We ran PBEsol on HSE06 geometries on Ti on Si's site next to interstitial H in beta-Si3N4 [P63/m] (charge -2, spin 1/2, about Cs symmetry, nucleus: Ti with 1 H at 1.78 Å and 4 N at 1.93 to 2.07 Å, part of the defect and with the most spin) (remark: transition-metal guests' couplings missed their lab check; the orbital term is left out, and may be large) and found that its ⁴⁷Ti anisotropic hyperfine coupling b (A∥ = a + 2b) is 12.7 MHz.